According to r2SCAN, Mn3RhZr4 (P4/mmm) has a ρ_calc of 7.155 g cm⁻³, a ⟨dNN⟩ of 2.869 angstrom, a cell length a of 3.286 angstrom, a c of 13.60 angstrom and an average distance from Zr to its 14 nearest neighbors of 3.070 angstrom.
According to GW (G0W0@r²SCAN), ordered CsTe0.5Se0.5S2 (P1) has a calculated band gap of 2.22 eV.
According to SevenNet-0 (machine-learned potential), GeNiZr (Pnma) has a ΔEf of -0.81 eV per atom.
According to WC, AgCo4Cu (P4/mmm) ((1+1) SL) has a total magnetic moment per atom of 1.04 μB per atom.
At the rev-vdW-DF2 level, MnNiS2 (P-4m2) shows a mean atomic volume of 16.1 Å³/atom.
At the rVV10 level, UAs2O6 (C2/m) shows a harmonic mean of the directional hole effective masses of 1.507 m₀ and a frequency of the highest optical mode at Γ in the computed cell of 798.6 cm⁻¹.
At the PBEsol level, GdRbSSe (P2/m) shows a cell length a of 7.171 angstrom, a unit cell dimension b of 4.142 angstrom, a c of 8.087 angstrom, a ρ_calc of 5.121 g cm⁻³, a ⟨dNN⟩ of 2.935 angstrom and an interaxial angle β in the conventional cell of 107.2 deg.
At the PBEsol level, Ge2Hf (Cmcm) shows a DOS within ~0.4 eV of EF of 0.292 states/eV per atom.
According to HSE12s, GeLa2Lu2OSi (P4/mmm) ((2+2) SL) has a mean atomic volume of 23.4 Å³/atom.
At the SevenNet-0 (machine-learned potential) level, Hf2Ti3Rh (R-3m) shows an isotropic shear modulus μ (Hill approximation) of 13.52 GPa, a VRH-averaged elastic modulus E of 39.22 GPa, a stiffness matrix element C11 of 136.3 GPa, a stiffness matrix element C12 of 116.2 GPa, a stiffness matrix element C13 of 132.8 GPa and a stiffness matrix element C33 of 208.7 GPa.
At the r2SCAN level, CoInSn (P4/nbm) ((2+2) SL) shows a DOS within ~0.4 eV of EF of 0.596 states/eV per atom, an isotropic shear modulus μ (Hill approximation) of 53.61 GPa, a VRH-averaged elastic modulus E of 135.7 GPa, a Poisson's ratio νH in the Hill approximation of 0.266, an isotropic aggregate VP of 4.380 km s⁻¹ and a transverse wave speed cT in a polycrystalline solid of 2.474 km s⁻¹.
According to r²SCAN+D3(BJ), PdSeTe (P-3m1) ((2+2) SL) has a DOS within ~0.4 eV of EF of 0.423 states/eV per atom.
According to r2SCAN, Sc2Cu4Al3Ga3 (P6/mmm) (1 + 1 superlattice) has a ΔEf of -0.35 eV per atom.
According to PBEsol0, Eu2FHLi2Te2 (P21/m) ((2+2) SL) has a calculated band gap of 2.58 eV.
At the PET-OMat-S (machine-learned potential) level, MgPbSeTe (P63mc) shows an isotropic shear modulus μ (Hill approximation) of 8.09 GPa, a VRH-averaged elastic modulus E of 22.08 GPa, a stiffness matrix element C11 of 47.13 GPa, a stiffness matrix element C12 of 26.00 GPa, a stiffness matrix element C13 of 13.70 GPa and a stiffness matrix element C33 of 46.44 GPa.
At the SG4 level, SnZr (Cmcm) shows a DOS within ~0.4 eV of EF of 0.470 states/eV per atom.